1. rhombohedral Al5Ir2Ni5Si3 in R3m: DFT-r2SCAN modulus of elasticity in shear 61 GPa, Young's modulus 165 GPa
2. Re3Ge7 in Cmcm: DFT-r2SCAN V/N 16.1 Å3/atom
3. monoclinic MnNaCsAs2O6 in P2_1, neutral O vacancy: r2SCAN+U change in net magnetic moment per vacancy 0.00 μ_B
4. orthorhombic SrLi2Ge in Pmmn: DFT-HSE06 theoretical electronic band gap 0.00 eV
5. Mn3FeSi4 in R3: DFT-r2SCAN ΔH_f -0.32 eV per atom
6. tetragonal ordered Mg0.75Zn0.25O in I4/mmm: DFT-HSE06 theoretical E_g^dir 5.47 eV, mass per unit volume 4.47 g/cc, signed distance to the hull of all other phases (positive above) 29 meV atom⁻¹
7. orthorhombic Ru2NiSc2Si in Cmcm: DFT-PBEsol bulk modulus 180 GPa
8. KNb12C8Se8 in P3m1, (0001) surface: the study of adsorption in HSE06+D4 (starting from r2SCAN's structures) (remark: on one of two sides that nearly tie) ΔE_ads of O (HSE06-D4) 2.46 eV
9. Chevrel-phase Mo3MgSe4 (100) surface in P-1: RPBE (remark: relaxed again to a volume 8% larger than its try's) ΔE_H (RPBE) 0.76 eV
10. BeZrN2 in P3m1: r2SCANh ΔH_f -1.39 eV per atom
11. trigonal Hg2Hf3B4 in P-3m1: DFT-r2SCAN ΔH_f -0.73 eV per atom
12. tetragonal Au3CuTi4 in P4mm: DFT-PBEsol mass per unit volume 11.11 g/cc, signed distance to the hull of all other phases (positive above) 12 meV atom⁻¹, Fermi-level density of states 0.53 per eV per atom
13. triclinic CrGa3Zn8O8N4 (1-10) surface in P1: DFT-r2SCAN surface energy σ 1.28 J/m²
14. BaSrBiInS5 in Cmc21, (010) surface: r2SCAN+rVV10 VBM depth below vacuum 5.89 eV
15. cubic InZn4Ba4Li4K3F24 in P-43m: DFT-r2SCAN mass per unit volume 4.83 g/cc, signed distance to the hull of all other phases (positive above) 14 meV atom⁻¹, cohesive energy 4.40 eV per atom
16. tetragonal ordered Hg0.5Cd0.25Zn0.25Te in I-4: r2SCAN+rVV10 net magnetic moment μ 0.00 μB/atom